Calculated properties

| Compound | Symmetry | Case | Functional | Remark | Result |
|---|---|---|---|---|---|
| α-Ta2C | P-3m1 | +3% biaxial strain in the (11-20) plane | PBEsol | doubtful | Fermi velocity averaged over the Fermi surface 3.793 10⁵ m/s |
| Al2TeS4 | C2/m | - | rev-vdW-DF2 | - | average electron effective mass 0.38 m₀ |
| GaB3N2P2 | - | atomically thin sheet, +2% uniaxial strain in its plane, at right angles to a shortest lattice vector | HSEsol | - | calculated minimum direct band gap 3.054 eV |
| AlPSnS | P3m1 | - | rSCAN | doubtful: it includes the strain energy of another functional's geometry | E_form -0.49 eV atom⁻¹ |